At the r²SCAN+rVV10 level, a supported Sn_5 cluster on 1L HfS2 (1T polytype) (unreacted with the surface) (remark: this method missed its lab check) shows an energy of the heaped or upright form relative to the flat-lying form of -0.14 eV.
According to DFT (PBEsol), Nb_5 on bare Ge(100)-p(2×2) featuring buckled surface dimers, no passivation (unreacted with the surface) (remark: the same calculation in r2SCAN+rVV10 missed its lab check; may include a change of the surface itself; an atom lies within the surface; rests on an intact structure that is metastable against reacting with the surface; the flat form isn't level) has an energy of the heaped or upright form relative to the flat-lying form of -1.72 eV.
According to DFT (PBEsol), Zn5 cluster on Mo(110) (unreacted with the surface) (remark: the same calculation in r2SCAN+rVV10 missed its lab check) has an energy of the heaped or upright form relative to the flat-lying form of 0.94 eV.
At the r²SCAN+rVV10 level, cobalt cluster (n = 4) on a bare AlN(10-10) substrate (unreacted with the surface) (remark: this method missed its lab check) shows an energy of the heaped or upright form relative to the flat-lying form of 0.46 eV.
According to RPBE, Zn6 on θ-TaN(0001) terminated by a full NH layer in place of the next N (unreacted with the surface) (remark: the same calculation in r2SCAN+rVV10 missed its lab check; an idealized termination) has an energy of the heaped or upright form relative to the flat-lying form of 0.13 eV.
According to HSE06+D3(BJ)//r²SCAN+rVV10, Au_6 cluster on 1L-MoSe2 (unreacted with the surface) (remark: the same calculation in r2SCAN+rVV10 missed its lab check; the flat form isn't level) has an energy of the heaped or upright form relative to the flat-lying form of 0.36 eV.
According to rev-vdW-DF2, Mg_3 adsorbed on 4H-SiC(0001) precovered with 1 ML of H (one atop each topmost Si) (unreacted with the surface) (remark: the same calculation in r2SCAN+rVV10 missed its lab check) has an energy of the heaped or upright form relative to the flat-lying form of 0.18 eV.
At the r²SCAN+rVV10 level, a 6-atom Al cluster on β-Si3N4(10-10) with 4.5 NH2 and 4.5 NH per nm² (unreacted with the surface) (remark: this method missed its lab check; the flat form isn't level) shows an energy of the heaped or upright form relative to the flat-lying form of -0.87 eV.